Heusler ZrRh$_2$Sn [Fm$\bar{3}$m, no. 225] / GGA-PBEsol / ρ 10.26 g cm⁻³ / mean nearest-neighbour distance 2.796 angstrom / a 6.457 angstrom / mean distance d$_{avg}$ of the 8 nearest atoms from the Rh site 2.796 angstrom
TiV2C2 [R-3m] / r²SCAN / ρ 5.445 g cm⁻³ / mean nearest-neighbour distance 2.039 angstrom / a 2.960 angstrom / cell length c 20.95 angstrom / mean distance d$_{avg}$ of the 6 nearest atoms from the Ti site 2.162 angstrom
Sc3Ni2Hg [P4/mmm] / r²SCAN / ρ 7.175 g cm⁻³ / mean nearest-neighbour distance 2.781 angstrom / mean distance d$_{avg}$ of the 8 nearest atoms from the Ni site 2.737 angstrom
Hf$_3$Ir$_4$Si$_4$ [Immm, no. 71] / r²SCAN / ρ 13.75 g cm⁻³ / mean nearest-neighbour distance 2.485 angstrom / a 3.883 angstrom / lattice constant b 6.853 angstrom / cell length c 12.86 angstrom / mean distance d$_{avg}$ of the 10 nearest atoms from the Ir site 2.705 angstrom